Simulation summary

We ran transition-state theory on HSE06-D3(BJ) on r2SCAN+rVV10 geometries on one CH4 molecule on free-standing graphene with a six-atom hole (one ring) whose 6 rim atoms are replaced by N (remark: not checked against measurements; the molecule can also react with the sheet; rough, by a factor of ten or more; no tunnelling) and found that its log10 of the rate of crossing the barrier through the sheet in s⁻¹ (per opening, from the gas at 1 bar, 25 °C) is -15.7 and its log10 of the rate of crossing the barrier through the sheet in s⁻¹ (per opening, from the gas at 1 bar, 400 °C) is -3.7.

When a single CO$_{2}$ molecule on free-standing 1L h-BN with a triangular N-centred four-atom vacancy whose 6 edge atoms are replaced by O is calculated with transition-state theory on RPBE-D3(0) on r2SCAN+rVV10 geometries (remark: not checked against measurements; rough, by a factor of ten or more; no tunnelling), the log10 of the rate of crossing the barrier through the sheet in s⁻¹ (per opening, from the gas at 1 bar, 25 °C) is -6.7 and the log10 of the rate of crossing the barrier through the sheet in s⁻¹ (per opening, from the gas at 1 bar, 400 °C) is 0.0.